We ran r2SCAN on an O atom (bonded to 4 In; 3.44 Å from the defect) at an O vacancy (charge +2; the missing O was bonded to 3 In; nearest metals In at 2.3 Å, In at 2.5 Å, In at 2.6 Å, In at 2.6 Å and Ga at 3.5 Å) in amorphous In-Ga mixed oxide with a molar In-to-Ga ratio of 3:1 (remark: not checked against measurements; a learned potential made the glass; without the cell's charged background, about 0.2 eV higher per unit of positive charge; with the core hole its sign may differ) and found that its initial-state O 1s binding-energy shift (relative to its element's mean in the defect-free film) is 0.23 eV and its initial-state O 1s binding-energy shift (relative to the same atom without the defect) is 0.11 eV.
When the 96 O atoms in amorphous InGaZnO4 with a low mass density of 4.75 g cm⁻³ (sample 6, generated by quenching, no defect introduced) is calculated with r2SCAN (remark: not checked against measurements; a learned potential made the glass), the standard deviation over atoms of the initial-state O 1s shift is 0.39 eV, the lowest initial-state O 1s binding-energy shift (relative to their mean) is -0.87 eV and the highest initial-state O 1s binding-energy shift (relative to their mean) is 1.05 eV.
We ran r²SCAN on HSE06 geometries on the (P_Si + Ga_Si) complex in quartz (silicon(IV) oxide) (P3221) (charge -1, spin 1/2, about C1 symmetry, nucleus: O with 1 P at 1.60 Å and 1 Si at 1.61 Å, 1.6 Å from the atom with the most spin) (remark: this charge is never the stable one) and found that its quadrupole coupling eQVzz/h of ¹⁷O is -7.39 MHz and its net spin on the atom (in its Voronoi cell) is 0.025 electrons.
We ran scalar-relativistic Hartree-Fock on an isolated pair of neutral Cr and Kr atoms (lowest electronic state found, head-on collision, by centre-of-mass energy) (remark: not checked against measurements) and found that its distance of closest approach (at 1 eV) is 2.422 Å, its distance of closest approach (at 3 eV) is 2.048 Å, its distance of closest approach (at 10 eV) is 1.697 Å, its distance of closest approach (at 30 eV) is 1.388 Å, its distance of closest approach (at 100 eV) is 1.064 Å and its distance of closest approach (at 300 eV) is 0.811 Å.